Tl6WO12 [R-3] by r²SCAN => formation energy per atom -1.11 eV per atom
cubic NaSn<sub>4</sub>S<sub>8</sub> [F-43m, cubic] by r2SCAN+rVV10 => formation energy per atom -0.57 eV per atom